Calculated properties

monoclinic chromium titanium niobium nitride CrTi2NbN4 (space group C2/m) / MACE-MPA-0 (machine-learned potential) / atomic volume 9.6 Å³ per atom